{"compound": "Cs2Tl2CdF6", "space_group": "C2/m", "method": "r²SCAN shifted to the HSE06 gap", "refractive index nearly perpendicular to (100) at a wavelength of 589 nm": 1.66, "b-axis refractive index at 589 nm": 1.67, "n (λ = 589 nm, E at 3° to c)": 1.68}
{"compound": "Ca3BiRu4O14", "space_group": "R-3m", "method": "r²SCAN", "E_f [eV atom⁻¹]": -1.84}